Simulation summary

According to harmonic transition-state theory on optB88-vdW//rev-vdW-DF2, the AlI2* + CuCl* → AlClI2* + Cu* step on the (101) facet of θ-phase CuAl2 with Al/Cu termination (remark: the same calculation in rev-vdW-DF2 missed its lab check on barriers; the saddle is only one stage's, and another may be higher; DFT didn't follow the whole path) has a common logarithm of the rate constant of the forward reaction in s⁻¹ per site, at 200 °C and unit coverages of 12.3, a common logarithm of the rate constant of the forward reaction in s⁻¹ per site, at 300 °C and unit coverages of 12.3, a common logarithm of the rate constant of the forward reaction in s⁻¹ per site, at 400 °C and unit coverages of 12.3 and a log10 of the reverse rate coefficient in s⁻¹ per surface site at 300 °C, for unit coverages of the reacting species of 9.8. At the harmonic transition-state theory on RPBE//rev-vdW-DF2 level, the reaction NH2* → NH* + H* on Ir(100) shows a log10(k1/s⁻¹), forward step, T = 200 °C of 1.5, a log10(k1/s⁻¹), forward step, T = 300 °C of 3.6, a log10(k1/s⁻¹), forward step, T = 400 °C of 5.1 and a log10 of the reverse rate coefficient in s⁻¹ per surface site at 300 °C, for unit coverages of the reacting species of 4.5. According to harmonic transition-state theory on RPBE//rev-vdW-DF2, the reaction MoCp(CO)* → Mo(CO)* + (Cp)* on Mo(111) (remark: an adsorbate's ring lies on the surface, and has nearly left its metal) has a log10(k1/s⁻¹), forward step, T = 200 °C of 4.4, a log10(k1/s⁻¹), forward step, T = 300 °C of 5.9 and a log10(k1/s⁻¹), forward step, T = 400 °C of 6.9. According to harmonic transition-state theory on RPBE//rev-vdW-DF2, the reaction SiHCl3* → SiHCl2* + Cl* on Ni/Si-terminated NiSi(111) precovered with 1.7 CH2CHCH2 per nm² (1.16 nm² cell) (remark: the saddle is mainly another motion than the bond's breaking; the reactant is unbound in this method, so this means little) has a log10(k1/s⁻¹), forward step, T = 200 °C of 5.2, a log10(k1/s⁻¹), forward step, T = 300 °C of 6.3 and a log10(k1/s⁻¹), forward step, T = 400 °C of 7.1. At the harmonic transition-state theory on rev-vdW-DF2 level, the reaction Ru(dmbd)(CO)3* → Ru(CH3C(CH2)C(CH2)CH2)(CO)3* + H* on Al-terminated RuAl(100) precovered with 16.1 H per nm² (1.61 nm² cell, dmbd: 2,3-dimethylbutadiene) (remark: this method missed its lab check on clean surfaces' barriers; may be too fast, as any rise to the separated fragments isn't counted) shows a log10(k1/s⁻¹), forward step, T = 200 °C of 5.4, a log10(k1/s⁻¹), forward step, T = 300 °C of 6.6, a log10(k1/s⁻¹), forward step, T = 400 °C of 7.5 and a log10 of the reactive sticking coefficient at 300 °C, neglecting site blocking by the layer of 0.0. At the harmonic transition-state theory on rev-vdW-DF2 level, the reaction Rh(EtCp)(cod)* → Rh(cyclo[CH2CH2CHCHCH2CHCHCH])(EtCp)* + H* on Rh(111) precovered with 10.2 H per nm² (1.57 nm² cell, cod: 1,5-cyclooctadiene) (remark: this method missed its lab check on clean surfaces' barriers; may be too fast, as any rise to the separated fragments isn't counted) shows a log10(k1/s⁻¹), forward step, T = 200 °C of 8.2, a log10(k1/s⁻¹), forward step, T = 300 °C of 9.0 and a log10(k1/s⁻¹), forward step, T = 400 °C of 9.5. At the harmonic transition-state theory on rev-vdW-DF2 level, the reaction Si2Cl6* → 2 SiCl3* on Co/Si-terminated CoSi(100) precovered with 6.8 Cl per nm² (1.17 nm² cell) (remark: this method missed its lab check on clean surfaces' barriers; the layer rearranges into a higher form than its reference, and a lower one may exist; only an estimate, as no saddle converged; may be too fast, as any rise to the separated fragments isn't counted) shows a log10(k1/s⁻¹), forward step, T = 200 °C of -25.7, a log10(k1/s⁻¹), forward step, T = 300 °C of -19.2, a log10(k1/s⁻¹), forward step, T = 400 °C of -14.6 and a log10 of the reactive sticking coefficient at 300 °C, neglecting site blocking by the layer of -32.5. According to harmonic transition-state theory on rev-vdW-DF2, the reaction Al(C2H5)3* → Al(C2H5)2* + C2H5* on Al-terminated D0₂₃-ZrAl3(110) (remark: this method missed its lab check on barriers; it probably has a faster way to split; the saddle is mainly another motion than the bond's breaking; a reactant or product has no intact minimum; further bonds break past the saddle) has a log10(k1/s⁻¹), forward step, T = 200 °C of 12.2, a log10(k1/s⁻¹), forward step, T = 300 °C of 12.3, a log10(k1/s⁻¹), forward step, T = 400 °C of 12.4 and a common logarithm of the reaction probability per molecule striking the surface from the gas at 300 °C of 0.0. According to harmonic transition-state theory on rev-vdW-DF2, the reaction cyclo[CCCHCHCHCH]* → CCHCHCHCHC* on Mo/Si-terminated tetragonal MoSi2(110) (remark: this method missed its lab check on barriers) has a log10(k1/s⁻¹), forward step, T = 200 °C of -7.1, a log10(k1/s⁻¹), forward step, T = 300 °C of -3.5, a log10(k1/s⁻¹), forward step, T = 400 °C of -0.9 and a log10 of the reverse rate constant in s⁻¹ at 300 °C of -4.3. According to harmonic transition-state theory on optB88-vdW//rev-vdW-DF2, the reaction HCHO* → HCO* + H* on Ru(0001) precovered with 2.9 PF3 per nm² (1.02 nm² cell) (remark: the same calculation in rev-vdW-DF2 missed its lab check on clean surfaces' barriers) has a log10(k1/s⁻¹), forward step, T = 200 °C of 11.8, a log10(k1/s⁻¹), forward step, T = 300 °C of 12.1, a log10(k1/s⁻¹), forward step, T = 400 °C of 12.3 and a log10 of the reverse rate coefficient in s⁻¹ per surface site at 300 °C, for unit coverages of the reacting species of 8.5. At the harmonic transition-state theory on optB88-vdW//rev-vdW-DF2 level, the reaction Al(Me-amd)(C2H5)* → Al(Me-amd)* + C2H5* on Al/Cu-terminated η2-CuAl(001) (axes b < c < a) (Me-amd: N,N'-dimethylacetamidinate) (remark: the same calculation in rev-vdW-DF2 missed its lab check on barriers; a much lower path may exist) shows a log10(k1/s⁻¹), forward step, T = 200 °C of -2.8, a log10(k1/s⁻¹), forward step, T = 300 °C of 0.5, a log10(k1/s⁻¹), forward step, T = 400 °C of 2.9 and a log10 of the reverse rate coefficient in s⁻¹ per surface site at 300 °C, for unit coverages of the reacting species of 5.8. According to harmonic transition-state theory on r2SCAN+rVV10//rev-vdW-DF2, the reaction TiCp2* → Ti(Cp)* + (Cp)* on Si-terminated C49-TiSi2(021) (axes a < c < b) (remark: the same calculation in rev-vdW-DF2 missed its lab check on barriers; the surface itself rearranges) has a log10(k1/s⁻¹), forward step, T = 200 °C of 6.0, a log10(k1/s⁻¹), forward step, T = 300 °C of 7.4 and a log10(k1/s⁻¹), forward step, T = 400 °C of 8.4. At the harmonic transition-state theory on RPBE//rev-vdW-DF2 level, the reaction AlH(CH3)2* → AlH(CH3)* + CH3* on the Al/Ni termination of NiAl(110) precovered by CH3 at 7.5 per nm² (0.94 nm² cell) (remark: the layer rearranges into a lower form than its reference; an adsorbed state may be short-lived; the barrier may be far too high, as the path may not begin at the reactant's lowest pose; counts from the reactant's rearranged layer; the top may be too high, as its layer is in a higher form than the reactant's; the reactant is unbound in this method, so this means little) shows a log10(k1/s⁻¹), forward step, T = 200 °C of 4.1, a log10(k1/s⁻¹), forward step, T = 300 °C of 5.6 and a log10(k1/s⁻¹), forward step, T = 400 °C of 6.7. At the harmonic transition-state theory on optB88-vdW//rev-vdW-DF2 level, SiH2I2* scission to SiH2I* + I* on Si-terminated TaSi2 (10-12) precovered by 6.5 I nm⁻² (1.53 nm² cell) (remark: the same calculation in rev-vdW-DF2 missed its lab check on clean surfaces' barriers; the surface itself rearranges; an adsorbed state may be short-lived; it may split as it lands; the barrier may be far too high, as the path may not begin at the reactant's lowest pose; the layer rearranges into a higher form than its reference, and a lower one may exist; the search may have missed a lower arrangement of the layer) shows a log10(k1/s⁻¹), forward step, T = 200 °C of -13.5, a log10(k1/s⁻¹), forward step, T = 300 °C of -9.1 and a log10(k1/s⁻¹), forward step, T = 400 °C of -6.0. According to harmonic transition-state theory on RPBE//rev-vdW-DF2, the reaction CH3CH(CH3)O* → CH3CH(CH2)O* + H* on Si/Ti-terminated Ti5Si3(0001) (remark: the program warned about an electronic state; further bonds break past the saddle) has a log10(k1/s⁻¹), forward step, T = 200 °C of 1.7, a log10(k1/s⁻¹), forward step, T = 300 °C of 3.5, a log10(k1/s⁻¹), forward step, T = 400 °C of 4.8 and a log10 of the reverse rate coefficient in s⁻¹ per surface site at 300 °C, for unit coverages of the reacting species of 0.3. At the harmonic transition-state theory on RPBE//rev-vdW-DF2 level, the Ni(CH2CHCH2)_ads → Ni_ads + CH2CHCH2_ads step on the Al-terminated Ni2Al3(10-11) surface shows a log10(k1/s⁻¹), forward step, T = 200 °C of 3.6, a log10(k1/s⁻¹), forward step, T = 300 °C of 5.2, a log10(k1/s⁻¹), forward step, T = 400 °C of 6.4 and a log10 of the reverse rate coefficient in s⁻¹ per surface site at 300 °C, for unit coverages of the reacting species of 7.1. According to harmonic transition-state theory on RPBE//rev-vdW-DF2, the reaction Si3H8* + F* → SiH3SiH2SiH2* + HF* on Si-terminated HfSi(210) (axes b < c < a) (remark: an adsorbate has partly split; the barrier may be too low, as DFT didn't follow the whole path) has a common logarithm of the rate constant of the forward reaction in s⁻¹ per site, at 200 °C and unit coverages of -5.0, a common logarithm of the rate constant of the forward reaction in s⁻¹ per site, at 300 °C and unit coverages of -1.8, a common logarithm of the rate constant of the forward reaction in s⁻¹ per site, at 400 °C and unit coverages of 0.4 and a log10 of the reverse rate coefficient in s⁻¹ per surface site at 300 °C, for unit coverages of the reacting species of 7.6. According to harmonic transition-state theory on r2SCAN+rVV10//rev-vdW-DF2, the reaction Pt(CH2CHCH2)2* → Pt(CH2CHCH2)* + CH2CHCH2* on Si-terminated PtSi(011) (axes b < a < c) precovered with 3.8 N(CH3)2 per nm² (1.58 nm² cell) (remark: the same calculation in rev-vdW-DF2 missed its lab check on clean surfaces' barriers; may be too fast, as any rise to the separated fragments isn't counted) has a log10(k1/s⁻¹), forward step, T = 200 °C of 9.8, a log10(k1/s⁻¹), forward step, T = 300 °C of 10.4, a log10(k1/s⁻¹), forward step, T = 400 °C of 10.8 and a log10 of the reactive sticking coefficient at 300 °C, neglecting site blocking by the layer of 0.0.